Calculated properties

diamond (C), O–O defect pair (O_{C}–O_{C}), charge -1, spin 1/2, about Cs symmetry, nucleus: C with 4 C at 1.48 to 1.55 Å, 1.48 Å from the atom with the most spin, mean of 2 alike | PBEsol on HSE06 geometries | ¹³C isotropic hyperfine parameter a_iso -13.5 MHz | b(¹³C) (where A∥ = a + 2b) 1.01 MHz | site spin magnetisation (Voronoi-cell integration) 0.003 electrons
4H-SiC (P63mc), Ti–As defect pair (Ti_{Si}–As_{Si}), 4H polytype, charge 0, spin 1/2, on the hexagonal site of Si and the quasi-cubic site of Si, about Cs symmetry, nucleus: C with 3 Si at 1.83 to 1.84 Å and 1 Ti at 2.07 Å, 2.07 Å from the atom with the most spin | PBEsol on HSE06 geometries | ¹³C isotropic hyperfine parameter a_iso -5.25 MHz | b(¹³C) (where A∥ = a + 2b) 1.44 MHz | site spin magnetisation (Voronoi-cell integration) 0.023 electrons